First-principles data

CrF6Mo (R-3, No. 148) | DFT (LDA) | largest on-site spin moment 2.909 μ_B
AgLaMg2 (F-43m, No. 216), neutral Mg-on-La antisite defect (Mg_La), 64-atom cell, from the pure elements | optB88-vdW (remark: doubtful: it includes the strain energy of another functional's geometry) | defect formation energy 1.17 eV
Br4Cl2Cs2Ru (I4/mmm, No. 139), neutral Cl-on-Br antisite defect (Cl_Br), 36-atom cell | DFT (LDA) | cell spin magnetic moment 7.999 μ_B | largest on-site spin moment 1.406 μ_B
zinc telluride(010) surface (Pmmn, No. 59), 6.6 Å film | HSEsol | IP 5.83 eV [measured: ZnTe (F-43m): ionisation energy 5.79 eV]
Pd2AuZn3 (P4/mmm), neutral Zn-on-Pd antisite, 24-atom cell, from the pure elements | r2SCAN-L (remark: doubtful: it includes the strain energy of another functional's geometry) | defect formation energy 1.13 eV
AlTa2 (I41/amd, No. 141), neutral interstitial N (N_i), 24-atom cell | r2SCAN+SOC | DOS near EF (about ±0.4 eV) 0.476 states/eV per atom
SeSnTeZn (P63mc, No. 186), 2D sheet, 2 layers | DFT (LDA) (remark: doubtful) | E_vac − E_CBM 5.46 eV
YAgSSe (R-3m), (10-11) surface, 11.2 Å film | DFT (LDA) | theoretical direct gap Eg,dir 1.269 eV
Al5Cr2V2 (Immm, No. 71) | DFT-r2SCAN (remark: doubtful: the cell is unstable against strain in DFT) | polycrystalline shear modulus in the Voigt-Reuss-Hill approximation 72.49 GPa | Young's modulus E in the Hill approximation 174.8 GPa | Poisson's ratio νH in the Hill approximation 0.206 | polycrystalline longitudinal sound velocity 6.814 km s⁻¹ | polycrystalline transverse sound velocity 4.147 km s⁻¹ | Debye temperature from elastic constants 554.1 K
L21 CrRu2Sn | DFT (LDA) (remark: not the ground state) | atomic volume 14.2 Å3/atom
Hf2Nb2VC5 (R-3m), neutral C vacancy (next to 6 Hf), 40-atom cell | HSE12s | DOS near EF (about ±0.4 eV) 0.284 states/eV per atom
ordered CaZnSi0.5Ge0.5(11-20) surface (P-6m2, No. 187), 6.3 Å film | HSEsol | DOS near EF (about ±0.2 eV) 0.221 states/eV per atom
Ag2Ga2Se3Te (C2), S substituting for Se (site 1 of 2), 1 in 12 | DFT-PBEsol | theoretical maximum bandgap in the neighbourhood of the Fermi energy 0.262 eV | theoretical ε(lowest unoccupied) − ε(highest occupied) 0.262 eV
Ba6In2O (P21/c) | DFT-HSE06 | DOS near EF (about ±0.4 eV) 0.843 states/eV per atom
Cd2K2STe2 (C2/m, No. 12) | DFT-PBEsol | total (electronic + ionic) dielectric constant 12.8
CdHg5Se6 (P31m, No. 157) | DFT-PBEsol | heat of formation -0.25 eV/atom